DFT results

1. P2 adsorbed on Si-terminated IrSi(011) (axes b < a < c): rev-vdW-DF2 (remark: this method missed its lab check) formation energy with PH3(g) and H2(g) as reference states -2.15 eV